rSCAN gives ordered InAs0.5P0.5 [P3m1] (under biaxial strain of +2% in the (0001) plane) a strain energy per atom of 8.086 meV/atom and an average in-plane normal stress (+ tensile, − compressive) of 2.560 GPa.
MACE-MPA-0 (machine-learned potential) gives ordered Zn0.5Cd0.5Ga0.5Al1.5O4 [R3m] (under biaxial strain of +1.5% in the (0001) plane, other dimensions fixed) a strain energy per atom of 5.789 meV/atom and an average in-plane normal stress (+ tensile, − compressive) of 5.639 GPa.